CSi$_9$ in Cm, #8 by r²SCAN -> volume 17.8 A^3/atom
SiCO$_4$ in P2$_1$, #4, ε$_{biax}$ = +1.6% in the (010) plane by PBE -> volume 11.3 A^3/atom
ordered AlP$_{0.5}$As$_{0.5}$ in P-4m2, #115 by r²SCAN -> volume 21.6 A^3/atom
ordered W$_{0.75}$Mo$_{0.25}$ZrSi$_2$ in Pm, #6 by MACE-MPA-0 (machine-learned potential) -> volume 15.9 A^3/atom